Simulation summary

[r2SCAN meta-GGA] PdAgGa4 (Fddd): mean Bader charge (Pd) = -0.80 e, mean Bader charge (Ag) = -0.52 e, mean Bader charge (Ga) = 0.33 e
[r2SCAN meta-GGA] BaCaMg2Ge2 (P-3m1): mean Bader charge (Ba) = 1.24 e, mean Bader charge (Ca) = 1.28 e, mean Bader charge (Mg) = 1.42 e, mean Bader charge (Ge) = -2.67 e
[r2SCAN meta-GGA] CrCoRh6 (P4/mmm): mean Bader charge (Cr) = 1.03 e, mean Bader charge (Co) = 0.52 e, mean Bader charge (Rh) = -0.26 e
[r2SCAN+rVV10] C14H16N2O8Zn (P-1): mean Bader charge (N) = -0.73 e, mean Bader charge (H) = 0.24 e, mean Bader charge (Zn) = 1.44 e, mean Bader charge (C) = 0.37 e, mean Bader charge (O) = -1.13 e
[r2SCAN meta-GGA] Ba3Pt2O9 (R-3c): mean Bader charge (Ba) = 1.64 e, mean Bader charge (Pt) = 1.82 e, mean Bader charge (O) = -0.95 e
[r2SCAN meta-GGA] Zr10WSb5 (I422): mean Bader charge (Zr) = 1.02 e, mean Bader charge (W) = -1.79 e, mean Bader charge (Sb) = -1.69 e
[r2SCAN meta-GGA] SrFe2OS2 (Pmmn): mean Bader charge (Sr) = 1.58 e, mean Bader charge (Fe) = 1.07 e, mean Bader charge (O) = -1.32 e, mean Bader charge (S) = -1.20 e
[r2SCAN meta-GGA] Au6ZnGa2 (C2/m): mean Bader charge (Au) = -0.37 e, mean Bader charge (Zn) = 0.66 e, mean Bader charge (Ga) = 0.77 e
[r2SCAN+U+rVV10] K2VCl4F2 (C2/m): mean Bader charge (K) = 0.88 e, mean Bader charge (V) = 2.14 e, mean Bader charge (Cl) = -0.65 e, mean Bader charge (F) = -0.65 e
[r2SCAN meta-GGA] Na2ZrMo3O12 (C2/c): mean Bader charge (Na) = 0.91 e, mean Bader charge (Zr) = 2.74 e, mean Bader charge (Mo) = 2.76 e, mean Bader charge (O) = -1.07 e
[r2SCAN+rVV10] Au(NO2)(NO3)4 (P21/c): mean Bader charge (Au) = 1.32 e, mean Bader charge (N) = 0.92 e, mean Bader charge (O) = -0.42 e
[r2SCAN meta-GGA] Sc2AgIn (P4/mmm): mean Bader charge (Sc) = 1.47 e, mean Bader charge (Ag) = -1.55 e, mean Bader charge (In) = -1.38 e